DFT results

Compound	Space group	System	Functional	Remark	Net moment [μB per atom]
CrCu2Pd	Fm-3m	-	LDA (VWN)	not the ground state	0.96
RbFeAlF6	Imma	-	r²SCAN	-	0.00
Pt2Co4Pd	R3m	on the lattice of Fe2Co4Pd	GGA-PBEsol	-	1.09
MgTaCo6	P4/mmm	-	PBEsol+SOC	-	0.80